Calculated properties

crystal & symmetry & case & theory & result \\
\hline
Ba$_4$Fe$_3$O$_{32}$S$_8$V & P$\bar{1}$ & - & r²SCAN+U & ρ 3.89 g/cm3 \\
AsCo$_2$GaTa$_2$ & I$\bar{4}$2d & (102) slab, nonmagnetic calculation & r2SCAN meta-GGA & surface formation energy 2.65 J m⁻² \\
Ac$_4$AlLaMg$_2$N$_{10}$Si$_2$ & P2$_1$/m & - & r²SCAN+rVV10 & K$_0$ 138 GPa \\
Cr$_2$O$_6$W & P$\bar{3}$1m & (11$\bar{2}$0) slab & r2SCAN meta-GGA & surface formation energy 1.61 J m⁻² \\